GdAl4 (space group Imma), (100) surface; r2SCAN; surface energy: 1.21 J/m²
(301)-oriented Co4 Fe1 Ni4 surface (space group I4/mmm, No. 139); r2SCAN; surface energy: 2.25 J/m²
(110)-oriented Mn1 O6 Si2 Zn1 surface (space group P21/c, No. 14); r2SCAN; surface energy: 0.91 J/m²
(20-21)-oriented Ge1 N1 Sc2 surface (space group P63/mmc, No. 194); r2SCAN; surface energy: 1.40 J/m²
(100)-oriented Mg1 P2 surface (space group Pna21, No. 33); r2SCAN; surface energy: 0.55 J/m²
(11-20)-oriented Mg18 O1 S18 Se17 Zn18 surface (space group P3m1, No. 156); r2SCAN; surface energy: 0.50 J/m²
(001)-oriented alpha-Cu3V2O8 surface; r²SCAN+U+rVV10; surface energy: 0.74 J/m²
(110)-oriented Ba7 O2 Sb3 surface (space group I4/mmm, No. 139); r2SCAN; surface energy: 0.43 J/m²